Within r2SCAN, CaPtY (Pnma) is found to have a CIELAB lightness of 77, an a* of 0.00, a CIELAB b* of 17 and a C* of 17. Within r²SCAN+rVV10, BiInMg3 (Cmcm) is found to have a CIELAB lightness of 86, an a* of 2, a CIELAB b* of 0.00 and a C* of 2.